Relaxed structures from a DFT study of these cases:
- H2 adsorbed on hydroxylated monoclinic ZrO2(-111), with 4.5 bridging OH per nm², carrying the product of O-H* + Ru(EtCp)(NC4H4) → O-Ru(EtCp)* + pyrrole
- the reaction Ru(EtCp)* + H2 → RuH* + EtCpH on hydroxylated monoclinic ZrO2(-111), with 4.5 bridging OH per nm², carrying the product of O-H* + Ru(EtCp)(NC4H4) → O-Ru(EtCp)* + pyrrole
- the reaction Ru(EtCp)* + H2 → RuH(EtCp)* + H* (with that H on an atom that held the fragment) on hydroxylated monoclinic ZrO2(-111), with 4.5 bridging OH per nm², carrying the product of O-H* + Ru(EtCp)(NC4H4) → O-Ru(EtCp)* + pyrrole

They can include metastable forms and reference structures, such as a clean host or a free molecule. Learned potentials proposed many of the starting structures, and made any amorphous part.

A slab (H12O78RuZr36), relaxed in r2SCAN+rVV10 with the first 45 atoms held:
127
Lattice="11.9703 0 0 -4.9808 11.1149 0 0 0 30" pbc="T T F"
H 0.136 2.003 6.001
H 6.455 5.707 6.001
H 0.808 9.414 6
H 7.439 2.71 6.131
H 1.79 6.416 6.131
H -3.862 10.115 6.135
O -0.314 2.757 6.399
O 6.005 6.461 6.4
O 0.357 10.167 6.4
O 7.946 3.331 6.665
O 2.297 7.037 6.664
O -3.355 10.739 6.665
O 10.665 0.424 7.316
O 5.014 4.129 7.315
O -0.636 7.834 7.316
O 4.15 0.677 7.63
O 8.146 0.699 7.563
Zr 9.684 2.355 7.648
O -1.501 4.382 7.631
O 2.496 4.404 7.561
Zr 4.033 6.059 7.648
O -3.154 8.109 7.562
O 4.819 8.087 7.63
Zr -1.617 9.764 7.648
Zr 3.741 2.632 8.046
Zr -1.91 6.337 8.046
Zr 4.411 10.042 8.046
Zr 6.226 0.108 8.101
Zr 0.575 3.813 8.1
Zr 6.894 7.518 8.101
O 1.75 2.014 8.175
O 8.07 5.719 8.178
O 2.42 9.424 8.178
Zr 0.501 0.4 8.405
Zr 6.821 4.106 8.405
Zr 1.17 7.811 8.405
O 5.89 2.14 8.743
O 0.24 5.845 8.743
O 6.559 9.55 8.743
O -0.659 2.231 9.026
O 5.661 5.936 9.027
O 0.01 9.641 9.027
O 8.57 3.07 9.241
O 2.919 6.775 9.241
O -2.731 10.48 9.241
O 3.788 3.011 9.981
O -1.861 6.699 9.995
O 4.47 10.424 9.991
O 6.68 0.182 10.31
O 1.026 3.903 10.311
O 7.359 7.595 10.327
O 0.243 0.31 10.543
O 6.566 4.026 10.542
O 0.913 7.724 10.546
Zr 5.558 2.029 10.84
Zr -0.093 5.734 10.846
Zr 6.235 9.436 10.846
O 4.251 0.464 11.047
O 4.922 7.877 11.028
O -1.407 4.166 11.06
Zr -0.273 2.333 11.155
Zr 6.04 6.037 11.176
Zr 0.391 9.741 11.17
Zr 8.612 3.539 11.286
Zr 2.97 7.266 11.26
Zr -2.679 10.956 11.257
O 9.748 1.727 11.441
O 4.084 5.445 11.4
O -1.57 9.128 11.4
Zr 8.421 0.164 11.584
Zr 2.774 3.876 11.576
Zr -2.878 7.56 11.6
O 1.794 1.868 11.869
O 8.099 5.551 11.923
O 2.46 9.289 11.89
O 7.288 1.987 12.073
O 1.65 5.705 12.113
O -4 9.403 12.124
O 4.558 2.962 12.412
O -1.098 6.607 12.446
O 5.236 10.312 12.442
O -0.19 2.802 13.169
O 6.086 6.492 13.204
O 0.425 10.145 13.19
O 3.328 7.362 13.401
O -2.336 11.062 13.401
O 8.924 3.613 13.501
O 8.137 0.058 13.689
O 2.439 3.743 13.678
O -3.221 7.443 13.697
Zr 1.534 1.772 14.016
Zr 2.175 9.192 14.036
Zr 7.823 5.471 14.072
Zr 2.141 5.794 14.338
Zr -3.53 9.477 14.345
O 0.278 0.164 14.386
Zr 7.657 2.03 14.401
Zr 4.553 3.239 14.365
Zr -1.058 6.969 14.386
O 0.95 7.584 14.36
Zr 5.28 10.618 14.382
O 5.687 1.422 14.535
O 6.583 3.852 14.52
Zr -1.248 3.637 14.729
O 0.194 5.187 14.783
O 4.175 5.215 14.785
Zr 4.963 7.247 14.793
O -1.469 8.911 14.768
O 6.479 8.878 14.772
Zr -0.692 10.949 14.778
O 9.914 1.55 14.899
O 3.288 1.765 15.143
O -2.332 5.465 15.113
O 3.988 9.174 15.123
O 0.402 2.578 15.763
O 6.675 6.315 15.782
O 1.093 10.08 15.75
O 3.054 6.841 16.047
O -2.583 10.52 16.05
H 0.141 1.782 16.242
H 1.618 10.738 16.23
O 7.666 1.684 16.438
H 6.465 5.579 16.367
H 2.002 0.176 16.47
H 2.612 7.596 16.452
Ru 9.427 2.142 16.715
H 9.905 3.643 16.981
